First-principles data

When the gas-phase dissociative ionization e⁻ + HfEt(NMe2) → Hf(NMe2)⁺ + C2H5 + 2 e⁻ is calculated with PBE0-D3(BJ)//ωB97X-D3(BJ) (remark: not checked against measurements; the spin-orbit correction may lower a closed shell slightly too much), the thermochemical threshold energy at 0 K is 8.62 eV.